## trigonal CsSrAsCl6 [P312]
r2SCAN+rVV10 results
mean atomic volume: 36 Å³ per atom

## orthorhombic Ba2GaN [Pnma]
r2SCAN+rVV10 results
shortest Ga–N distance: 1.89 Å
shortest Ba–N distance: 2.75 Å

## tetragonal BaCoIn6 [P4/mmm]
r2SCAN meta-GGA results
avg. Bader vol. (Ba): 29.1 Å^3
avg. Bader vol. (Co): 17.9 Å^3
avg. Bader vol. (In): 27.2 Å^3

## monoclinic Rh3Zn7 [C2/m]
r2SCAN meta-GGA results
width of the hyperbolic region: 0.00 eV
mean interband ε″ (800–2500 nm): 31

## tetragonal AgZnF3 [P4/mbm]
r2SCAN shifted to the HSE06 gap results
photon energy at which the direct absorption coefficient reaches 1 μm⁻¹: 4.41 eV
theoretical absorption onset relative to the band gap: 1.04 eV
photon energy at which the direct absorption coefficient reaches 10 μm⁻¹: 6.41 eV
direct absorption coefficient at 589 nm: 0.00 per μm
photovoltaic efficiency limit of a 0.5 μm film from direct optical transitions: 0.2 %

## Rb3K2AgF6 [C2/m]
r2SCAN shifted to the HSE06 gap results
n∞: 1.47
electronic part of the relative permittivity (εel): 2.16
refractive index at 589 nm: 1.48
Δn(λ → ∞): 0.000
birefringence at 589 nm: 0.000
Abbe number: 77

## Fe4Ge [I4/m]
r2SCAN meta-GGA results
real part of the dielectric function at 633 nm: -1.5
imaginary part of the dielectric constant at a wavelength of 633 nm: 17

## orthorhombic NdBC [P2_12_12_1]
r2SCAN meta-GGA results
single-crystal elastic constant C44: 67.0 GPa
single-crystal elastic constant C55: 31.6 GPa
single-crystal elastic constant C66: 67.3 GPa